Simulation summary

formula; space group; system; theory; remark; result
MgTl2CdF6; P4/mmm; at 3 GPa; DFT (PBEsol); -; electron effective mass m* 0.45 m_e
C6H6Se4; P2_1, no. 4; -; rVV10; without LO-TO splitting; highest Γ-point phonon frequency 3123 cm-1